| formula | symmetry | case | method | remark | result |
|---|---|---|---|---|---|
| MgSc3Au2 | Pmc21 | point defect Pb_Mg, 1 out of 4 | DFT (LDA) | - | density of states within about 0.4 eV of the Fermi level 0.735 states/eV per atom |
| Sc4Nb6Ge5As | P1 | middle dopant pair | DFT-HSE06 | - | density of states within about 0.4 eV of the Fermi level 0.404 states/eV per atom |
| ordered Sn0.25Ge0.75 | R-3m | point defect Ge_Sn (q = 0), 32-atom supercell | r²SCAN+SOC | - | density of states within about 0.4 eV of the Fermi level 0.056 states/eV per atom |
| NbPd14Zn | P4/mmm | point defect V_Pd (q = 0) (site 4 of 5), 32-atom supercell | optB88-vdW | - | density of states within about 0.4 eV of the Fermi level 0.966 states/eV per atom |
| BaZn2GeSi | I4mm | Sr substituting for Ba, 1 in 5 | DFT-PBEsol | - | density of states within about 0.4 eV of the Fermi level 0.197 states/eV per atom |
| BaMg6Ga4 | P-6m2 | - | DFT-r2SCAN | - | density of states within about 0.4 eV of the Fermi level 0.298 states/eV per atom |
| Cr4NiGaS8 | I-4m2 | point defect Ga_Cr (q = 0), 28-atom supercell | r²SCAN+rVV10 | doubtful: the cells may be in different spin or electronic states, so their differences needn't come from the stated change | density of states within about 0.4 eV of the Fermi level 0.159 states/eV per atom; spin polarisation near the Fermi level -75.61 % |
| CaPd3Si2 | Imm2 | point defect Hf_Ca (site 2 of 2), 1 out of 6 | HSE12s | - | density of states within about 0.4 eV of the Fermi level 0.325 states/eV per atom |
| BaPdNiZn | R3m | point defect Ca_Ba, 1 out of 8 | r²SCAN+SOC | - | density of states within about 0.4 eV of the Fermi level 0.528 states/eV per atom |
| Rh3NiB2 | C2/m | point defect V_Ni (q = 0), 36-atom supercell | DFT-HSE06 | - | density of states within about 0.4 eV of the Fermi level 0.420 states/eV per atom |
| ordered Ge1.5Si3.5C | Cm | point defect N_C (next to 2 Ge and 2 Si), 1 out of 6 | r²SCAN+SOC | - | density of states within about 0.4 eV of the Fermi level 0.091 states/eV per atom |
| HfNbZn2 | P4/mmm | - | DFT-r2SCAN | - | density of states within about 0.4 eV of the Fermi level 0.566 states/eV per atom |
| MoRh3Al2 | P4/mmm | point defect Cu_Rh (13-fold site), 1 out of 12 | MS0 | - | density of states within about 0.4 eV of the Fermi level 0.409 states/eV per atom |
| Ru7Ir3 | P-6m2 | point defect Fe_Ru (site 4 of 4), 14.3% Fe substitution | DFT-HSE06 | - | density of states within about 0.4 eV of the Fermi level 0.696 states/eV per atom; spin polarisation near the Fermi level -8.61 %; net spin moment of the cell 3.145 μB; largest spin moment on one atom 3.454 μB |
| Na3B20 | P2/m | point defect C_B (site 2 of 6), 1 out of 40 | SG4 | - | density of states within about 0.4 eV of the Fermi level 0.045 states/eV per atom |
| Zr2PdPtGe2 | Pmc21 | - | DFT-PBEsol | - | density of states within about 0.4 eV of the Fermi level 0.297 states/eV per atom; energy of mixing from ZrPtGe and ZrPdGe in the Pnma structure -4.480 meV/atom |